crystal  space group  case  method  result
TiN  Fm-3m  ordered alloy formed by replacing 1 out of every 8 Ti atoms with Hf, neutral Ti7HfN8 cell of symmetry Fm-3m  PBEsol  mean lattice constant a (of the host's cell) 4.249 Å
Ru  P63/mmc  ordered alloy formed by replacing 1 out of every 16 Ru atoms with Sn, P-6m2 Ru15Sn simulation cell, zero net charge  RPBE  mean lattice constant a (of the host's cell) 2.758 Å; mean lattice constant c (of the host's cell) 4.366 Å